According to B2GP-PLYP-D3(BJ)//ωB97X-D3(BJ), the gas-phase ion-pair formation e⁻ + iBu → CH3CH(CH)CH3⁺ (rearranged) + H⁻ + e⁻ (parent molecule: isobutyl radical) (remark: not checked against measurements) has a thermochemical threshold energy at 0 K of 9.65 eV.

At the r2SCAN+rVV10 level, an inhibitor layer of (dimethylamino)trimethylsilane (bound by SiMe3(NMe2) + F* → C2H6N* + SiC3H9F) on non-crystalline HfO2 with an areal fluorine density of 6.7 atoms nm⁻² (slab cell with a surface area of 1.19 nm²) (remark: this method missed its lab check on layers' densities and losses; another form might fill its gaps; one patch of a glass that a learned potential made; the slab has a lower form; this layer may not form) shows a saturation coverage (until sites run out or further molecules gain over 0.8 eV less than the first) of 2.5 molecules per nm².

At the DD-PBE0 on HSE06 geometries level, a vacancy of O next to a vacancy of O in HfSiO4 (space group I41/amd) (charge +1, spin 1/2, about C2v symmetry, nucleus: Si with 4 O at 1.62 to 1.65 Å, 5.43 Å from the atom with the most spin, mean of 2 alike) shows a net spin on the atom (in its Voronoi cell) of 0.003 electrons.

According to HISS, oxygen vacancy (V_O) close to the interface between amorphous HfO2 and amorphous InGaZnO4 (a-InGaZnO4 side, 2.4 Å from interface 1, local coordination 1 Ga + 2 In + 1 Zn) (remark: one site in one model; a metastable level in HSE06; the glass itself may hold the carrier; includes a wider rearrangement of the stack; the same calculation in HSE06 missed its lab check) has a transition level above valence band of amorphous InGaZnO4 (+1/0) of 2.94 eV.

According to r2SCAN+rVV10//rev-vdW-DF2, the reaction CH3CH2CH2CH* → CH3CH2CH2C* + H* on Mo(110) (remark: the same calculation in rev-vdW-DF2 missed its lab check) has an activation barrier from the adsorbed reactant of 0.28 eV.

At the HSE06 ΔSCF on r2SCAN geometries level, the S_{Si}-O_{i} associate in Si-I (charge +2, atom: Si with 1 O at 1.60 Å, 2 Si at 2.33 Å and 1 S at 2.37 Å, 1.6 Å from the defect) (remark: such values missed their lab check; one k-point can split like atoms by about 0.3 eV; the frozen core may make Si's shifts 10 to 20% too large) shows a core-level Si 2p binding-energy shift (relative to the perfect crystal) of 2.32 eV.

According to HSE06, fluorine incorporated in place of oxygen in an amorphous oxide of In, Ga and Zn in the atomic ratio 3:1:1 (O site, host d(O–Zn) = 1.96, 2.06, 2.14 Å and d(O–In) = 2.08 Å, E_F = E_CBM, μ = ½E(F2) and ½E(O2)) (remark: a learned potential made the glass; not checked against measurements; one site in one model; the ion has left its site, so it's more like an interstitial near a neutral vacancy) has a formation energy (charge -1) of 0.15 eV.

According to rev-vdW-DF2//r2SCAN+rVV10, tricarbonyl(1,3-cyclohexadiene)ruthenium adsorbed on amorphous SiO2 with 4.1 Si-CH3 per nm² (molecularly adsorbed at 0.69 per nm²) (remark: not checked against measurements; one small patch, and a learned potential made the glass) has an adsorption energy (negative if bound) of -0.53 eV.

At the LAK on r2SCAN geometries level, an In atom (bonded to 6 O; 3.36 Å from the defect) at interstitial H (charge -1; as H on metal; nearest metals Zn at 1.8 Å, In at 1.8 Å, Ga at 2.5 Å, Ga at 3.1 Å and In at 3.2 Å) in a-In–Ga–Zn–O with cation ratio In:Ga:Zn = 2:2:1 (remark: such values missed their lab check, which had only other elements; a learned potential made the glass; usually not the lowest form at this charge) shows a quadrupole coupling C_Q of ¹¹⁵In of 128 MHz.

At the PBEsol on r2SCAN+rVV10 geometries level, a free-standing (001) film of 6 cation layers cut from monoclinic (P21/c) HfO2 (2×1 cell, bare, doped with 1 Al for Hf and 1 interstitial H per 53 Å² cell, dopants in the second cation layer) (remark: the same calculation in r2SCAN+rVV10 missed its lab check) shows a segregation energy from the film's middle (negative if favorable) of -0.326 eV per Al.

According to rev-vdW-DF2, Mo(CH3NCH2)(N(CH3)2)3 adsorbed on Si-terminated Mo5Si3(110) has a net Bader charge on the adsorbate of -0.98 e, a work function change on adsorption (one adsorbate per 1.68 nm²) of -1.39 eV and a highest harmonic wavenumber of the adsorbate of 3089 cm-1.

At the RPBE ΔSCF on r2SCAN+rVV10 geometries level, an N atom (bonded to 2 C and Ti; one of 2 alike) of intact adsorbed Ti(NMe2)4 on 0.25 ML O(fcc)/Ir(111)-(2×2) (adsorbate coverage of 0.98 per nm²) (remark: not checked against measurements; partly dissociated, with a bond stretched by over 18%) shows a core-level N 1s binding-energy shift (relative to N bonded to 2 C and Ti in gaseous Ti(NMe2)4, after adding the adsorbate-free surface's work function) of 0.21 eV.

According to LAK on r2SCAN geometries, a Zn atom (with a share of the trapped electrons; neighbours O at 1.97, 2.04 and 2.12 Å; nearest metal Ga at 2.55 Å; 1.8 Å from the defect) at an O vacancy (charge 0; the missing O was bonded to 2 Ga and 2 Zn; nearest metals Ga at 1.5 Å, Zn at 1.8 Å, Zn at 1.9 Å, Ga at 2.4 Å and Zn at 3.5 Å) in amorphous InGaZnO4 generated with a cooling rate of 3 K/ps (remark: such values missed their lab check; a learned potential made the glass) has a quadrupole coupling C_Q of ⁶⁷Zn of 21.6 MHz and a field-gradient asymmetry η of 0.62.

According to PBEsol, wurtzite-type AlN with indium substituted on 50% of the cation sites (zero stress, one Al24In24N48 special quasirandom structure (SQS)) (remark: not checked against measurements) has a lattice constant a of 3.318 Å and a lattice constant c of 5.350 Å.

At the r2SCAN+rVV10 level, an O atom (in MoO2; bonded to Mo) of the adsorbed product of the step MoO2Cl* → MoO2* + Cl* (earlier: MoO2Cl2 dissociates at its bond to Cl) on clean Cu(111) (adsorbate coverage of 1.14 per nm²) (remark: the product may have lower forms) shows a bond length O-Mo of 1.69 Å and a height above the adsorbate-free surface's top heavy atom of 3.4 Å.

At the HSE06 (relaxed in HSE06) level, O at an interstitial site in amorphous In-Zn oxide (In:Zn = 5:1 at. ratio) (at a site where it rests at charge 0 as a peroxide ion, with O bonded to In at 2.31 Å, In at 2.36 Å, In at 2.42 Å, and O bonded to Zn at 2.06 Å, In at 2.20 Å, In at 2.39 Å) (remark: a learned potential made the glass; not checked against measurements, and a related check on crystals missed; the RPA puts such levels lower in energy; one site in one model) shows a transition level below conduction band (0/-2) of 0.35 eV.

At the RPBE ΔSCF on r2SCAN+rVV10 geometries level, a C atom (in C2H5; bonded to 3 H and C, and to Co of the surface) of reacted EtI (split into C2H5 (on Co) and I (on Co)) on clean Co(0001) (adsorbate coverage of 1.19 per nm²) (remark: not checked against measurements; other products may be lower) shows a core-level C 1s binding-energy shift (relative to C bonded to 3 H and C in gaseous EtI, after adding the adsorbate-free surface's work function) of -1.53 eV.

At the HISS level, a Si vacancy close to the SiO2/4H-SiC interface, SiO2 covering both polar faces of the 4H-SiC (0.7 Å into the 4H-SiC from interface 1, the Si face, (0001), of 4H-SiC against SiO2, at a site bonded to 3 C + 1 O) (remark: one site in one model; includes a wider rearrangement of the stack; its rebonding leaves an atom further out short of a bond; not converged with the cell's size; a broken-symmetry spin state; the same calculation in HSE06 missed its lab check) shows an effective correlation energy U (charge -2) of 0.62 eV.

At the RPBE//rev-vdW-DF2 level, the CCHCHCCHCHCHCO* fragmentation step giving CHCHCHCCHCHC* + CO* on an Rh(211) slab shows an activation barrier from the adsorbed reactant of 0.25 eV.

At the optB88-vdW//rev-vdW-DF2 level, AlH3(N(CH3)3) on Al3Sc(111) terminated by both Al and Sc (remark: the same calculation in rev-vdW-DF2 missed its lab check on binding energies; some starts fell apart, so it may be short-lived) shows a harmonic free energy of adsorption at 10 Pa (200 °C) of -0.20 eV, a harmonic free energy of adsorption at 10 Pa (300 °C) of 0.06 eV and a harmonic free energy of adsorption at 10 Pa (400 °C) of 0.32 eV.

At the LAK on r2SCAN geometries level, a Ga atom (bonded to 4 O; 3.52 Å from the defect) at an O vacancy holding two H (charge 0; as two H on metals; the missing O was bonded to 1 Ga and 3 Zn; nearest metals Zn at 2.0 Å, Zn at 2.1 Å, Ga at 2.6 Å, Zn at 2.8 Å and Zn at 3.3 Å) in a-In–Ga–Zn–O with cation ratio In:Ga:Zn = 1:3:6 (remark: such values missed their lab check; a learned potential made the glass) shows a quadrupole coupling C_Q of ⁷¹Ga of -13.7 MHz.

According to scalar-relativistic r2SCAN, the isolated neutral K–Mo diatomic system (for the lowest-energy unrestricted determinant found) has a net number of unpaired spins (0.25 Å apart) of 3, a net number of unpaired spins (0.3 Å apart) of 5, a net number of unpaired spins (0.35 Å apart) of 3, a net number of unpaired spins (0.4 Å apart) of 3, a net number of unpaired spins (0.45 Å apart) of 3 and a net number of unpaired spins (0.5 Å apart) of 1.

At the transition-state theory on rev-vdW-DF2//r2SCAN+rVV10 level, MoO2Cl2 adsorbed on a full inhibitor layer of methanesulfonic acid (bound by MeSO3H + NH2* → CH3SO3* + NH3; 3.4 per nm²), less one molecule per cell, on amorphous Si3N4 film surface with NH2 and NH site densities of 4.3 and 4.3 nm⁻², respectively (surface cell area 1.16 nm², p = 10 Pa) (remark: not checked against measurements; one patch of a glass that a learned potential made; the slab has a lower form; with estimated vibrations) shows a log10 of the equilibrium fractional coverage by the intact molecule, ignoring reactions (400 °C) of -7.2.

At the detailed balance with unit sticking on rev-vdW-DF2 level, SiClI3 adsorbed on the Si-terminated HfSi(210) surface (b < c < a) (remark: this method missed its lab check on binding energies; an adsorbate has partly split; a pose with a barely broken bond is lower; some starts fell apart, so it may be short-lived) shows a log10 of the desorption rate constant in s⁻¹ (200 °C) of -15.3, a log10 of the desorption rate constant in s⁻¹ (300 °C) of -9.7 and a log10 of the desorption rate constant in s⁻¹ (400 °C) of -5.9.